Crystal & Symmetry & Functional & Calculated bandgap energy [eV] \\
\hline
monoclinic PdCrCl6 & C2 & r²SCAN+U & 0.61 \\
orthorhombic Cs2CaScI6 & Imm2 & HSE & 1.30 \\